Simulation summary

Task: estimate the DFT (r2SCAN) result for orthorhombic ruthenium platinum oxide (RuPtO4) in Cmmm, #65 (pressure: 4 GPa).
Answer: lattice constant a 6.345 Å, lattice constant b 6.354 Å, lattice constant c 3.125 Å, density 9.493 g/cm³, mean distance to the nearest neighbour 1.952 Å and shortest distance from Ru to its first shell of neighbours 1.932 Å

Q: What does DFT (r2SCAN) give for hexagonal hafnium tantalum boride (HfTaB4) in P6/mmm, #191?
A: The density is 11.78 g/cm³, the mean distance to the nearest neighbour is 2.021 Å, the lattice constant a is 3.112 Å, the lattice constant c is 6.769 Å and the mean distance from the Ta site to its 12 nearest neighbours is 2.441 Å.

Task: estimate the WC result for orthorhombic strontium platinum oxide (Sr2PtO4) in Cmmm, #65 (in the Ca2PtO4 lattice).
Answer: calculated smallest direct gap 1.118 eV

Q: What does DFT (r2SCAN) give for orthorhombic Y2AgGa intermetallic in Amm2, #38?
A: The density of states within about 0.2 eV of the Fermi level is 0.729 states/eV per atom, the mean Fermi velocity is 3.314 10⁵ m/s, the Drude plasma energy (mean over directions) is 3.210 eV and the resistivity times mean free path, ρλ (mean over directions) is 18.39 10⁻¹⁶ Ω m².